Calculated properties

We ran r²SCAN with HSE06 band edges on samarium incorporated on the cadmium sublattice in CdAl4As4Se in R3m (remark: further charges may be stable) and found that its zero-phonon transition energy for hole capture by the q = -1 defect is 2.01 eV, its Franck–Condon shift for hole capture at charge -1 is 0.39 eV, its average phonon energy ⟨ħω⟩ for hole trapping at a defect of charge -1 is 21 meV, its lower bound on the Huang–Rhys factor S for hole capture in charge state -1 is 18.7, its ΔE_b (classical, nonradiative hole capture, q = -1) is 1.67 eV and its luminescence band maximum for radiative capture of a hole by the defect with charge -1 is 1.62 eV.
When O vacancy in Bi6HfO8(PO4)2 in C2 (site 2b at 0 0.76 0.5) is calculated with r²SCAN with HSE06 band edges (remark: further charges may be stable), the zero-phonon transition energy for hole capture by the q = 0 defect is 2.49 eV, the Franck–Condon shift for hole capture at charge 0 is 0.99 eV, the average phonon energy ⟨ħω⟩ for hole trapping at a defect of charge 0 is 38 meV, the ΔE_b (classical, nonradiative hole capture, q = 0) is 0.57 eV, the luminescence band maximum for radiative capture of a hole by the defect with charge 0 is 1.50 eV and the 300 K emission peak width (FWHM) for capture of a VBM hole by the 0 charge state is 0.58 eV.